crystal, method, remark, segregation energy from the same defect in bulk CuAl2 (negative if bound) [eV]
diffusion of the pair of substitutional Ni and a vacancy on Cu sites along the (211) twin boundary in θ-CuAl2, r²SCAN, not checked against measurements, -0.50